Co(cyclo[CCHCHCHCH])(CO)2 adsorbed on Si-terminated CoSi2(111) precovered with 1.3 Co(Cp) per nm², periodic surface cell of 1.49 square nanometres
functional: RPBE//rev-vdW-DF2
remark: the same calculation in rev-vdW-DF2 missed its lab check on clean surfaces; an adsorbed state may be short-lived
adsorption energy difference from the bare surface (positive if weaker): 0.33 eV

Rh(C2H4)2(acac) adsorbed on Rh(111) precovered with 23.5 B per nm², 1.57 nm² cell, acac: acetylacetonate
functional: RPBE//rev-vdW-DF2
remark: the same calculation in rev-vdW-DF2 missed its lab check on clean surfaces; an adsorbed state may be short-lived; it may split as it lands; the layer has a lower arrangement that the search missed; the search may have missed a lower arrangement of the layer; it binds differently on the clean surface
adsorption energy difference from the bare surface (positive if weaker): -0.31 eV